With rev-vdW-DF2, we obtain for cyclo[C(CHCH)CCCHCH]* + * → cyclo[C(CHC)CCCHCH]* + H* over Ru(10-15) a C-H distance in the transition state (breaking bond) of 1.69 Å, a magnitude of the transition state's imaginary frequency (rigid slab) of 815 cm-1, a net Bader charge on the adsorbate in the transition state of -1.33 e and a zero-point correction to the forward barrier of -0.13 eV.